First-principles data

Task: estimate the DFT-PBEsol result for Y substituting for U in URuSi in Pnma (1 in 8).
Answer: spin polarization near the Fermi level 22.66 %, total spin magnetic moment of the cell 7.252 μ_B and largest atomic spin magnetic moment 1.282 μ_B